DFT results

| Crystal | Space group | System | Theory | Remark | Result |
|---|---|---|---|---|---|
| ZnAu3Y4 | Pmm2, #25 | neutral yttrium-site vacancy (V_{Y}) (next to 3 Au and 4 Zn), 32-atom cell | r2SCAN meta-GGA | - | density of states within about 0.4 eV of the Fermi level 0.749 states/eV per atom |
| Al5Pd2Zr | I4/mmm, #139 | - | DFT (PBEsol) | without LO-TO splitting | top optical phonon 331 cm⁻¹ |
| AuRhV3 | I4mm, #107 | silver replacing rhodium (Ag_{Rh}), 1 in 5 | HSE06 hybrid DFT | - | substitution energy 1.73 eV |
| CsGeTaS5(100) surface | P-1, #2 | 13.2 Å film | r2SCAN meta-GGA | - | surface energy 0.24 J/m² |
| Ga4NPAs2(100) surface | I-42m, #121 | 13.3 Å film | HSE06 hybrid DFT | - | calculated smallest direct gap 0.727 eV |
| ZnMgSi2P4 | I-4, #82 | tin replacing phosphorus (Sn_{P}), 1 in 16 | DFT-LDA | doubtful: it includes the strain energy of another functional's geometry | substitution energy 2.23 eV |
| YCo2Zn | R3m | - | SevenNet-l3i5 (machine-learned potential) | - | shear modulus (Hill average) 32.30 GPa; Young's modulus (Hill average) 88.11 GPa; elastic constant C11 180.8 GPa; elastic constant C12 114.3 GPa; elastic constant C13 62.67 GPa; elastic constant C33 149.8 GPa |
| Al8Cu2MoW | P312, #149 | - | r2SCAN meta-GGA | - | lattice constant a 4.886 Å; lattice constant c 8.513 Å |
| Al3FeZr2 | R-3m, #166 | scandium replacing zirconium (Sc_{Zr}), 1 in 8 | SevenNet-l3i5 (machine-learned potential) | - | substitution energy -0.04 eV |
| MgCs2I4 | I4/mmm, #139 | - | HSE06 hybrid DFT | - | bulk modulus 12 GPa |
| Ta4Cr3C7 | R3 | - | HSE06 hybrid DFT | - | elastic constant C13 168.8 GPa; elastic constant C33 540.6 GPa; elastic constant C44 237.7 GPa; largest spin moment on one atom 2.564 μB; Poisson's ratio (Hill average) 0.206 |
| Ti4NbC3N2 | R-3m | Cr substituting for Ti (site 1 of 2), 1 in 16 | r2SCAN meta-GGA | - | substitution energy 2.43 eV |
| Al10AsP7Sb2 | Pm, #6 | - | r2SCAN-L | doubtful: it includes the strain energy of another functional's geometry | energy of formation -0.28 eV per atom |
| Sn3Ag2La2 | P21/m, #11 | - | HSE06 hybrid DFT | - | density of states within about 0.4 eV of the Fermi level 0.243 states/eV per atom |
| ZnZrSc4(110) surface | P4/mmm, #123 | 9.1 Å film | DFT (PBEsol) | - | surface energy 1.31 J/m² |
| BaPd3Ge | Imma | neutral Pd vacancy (site 2 of 2), 30-atom cell, from the pure elements | PET-OMat-S (machine-learned potential) | - | defect formation energy 0.98 eV |
| Zn4Ag3Pt(110) surface | P4/mmm, #123 | 4.1 Å film | HSE06 hybrid DFT | - | calculated band gap 0.00 eV |
| RhAu4 | - | (101) film, about 10 Å thick ({531} on the underlying cubic axes) | HISS+SOC | - | calculated band gap 0.00 eV |
| D019 WIr3 | P63/mmc | Al substituting for W, 1 in 6 | MS1 | - | density of states within about 0.4 eV of the Fermi level 0.428 states/eV per atom |
| H3SBr | R3m, #160 | neutral sulfur-site vacancy (V_{S}), 35-atom cell | DSH | - | calculated widest gap near the Fermi level 6.417 eV; calculated gap between filled and empty levels 6.417 eV |
| AlIn3Sb4 | P-1, #2 | neutral antimony-site vacancy (V_{Sb}) (next to 2 Al and 4 In), 32-atom cell, from the pure elements | WC | doubtful: it includes the strain energy of another functional's geometry | defect formation energy 0.71 eV |
| In4AlP5 | I-4m2 | (100) surface, 4.1 Å film | HSE06 hybrid DFT | - | mean distance to the nearest neighbour 2.430 Å; distance between the film's outermost nuclei 2.655 Å; shortest distance between two atoms 2.282 Å |
| CoTiSi4(11-20) surface | R-3m, #166 | 9.0 Å film | optB86b-vdW | - | density of states within about 0.2 eV of the Fermi level 0.543 states/eV per atom |
| TiHf6C5N2 | Cm, #8 | neutral nitrogen-site vacancy (V_{N}) (next to 3 Hf and 3 Ti), 42-atom cell, from the pure elements | r2SCAN meta-GGA | doubtful | defect formation energy 2.85 eV |